With PET-OMat-S (machine-learned potential), we obtain for an aluminum atom occupying a rhodium lattice site (Al_Rh) in Mn3RhN [P-4m2] (sublattice concentration 1/8) (remark: doubtful) a substitution energy of -0.17 eV.
Calculations on a neutral Nb vacancy in Hf4NbC2N3 [I4mm] (50-atom cell) with r2SCAN meta-GGA yield a density of states within about 0.4 eV of the Fermi level of 0.235 states/eV per atom.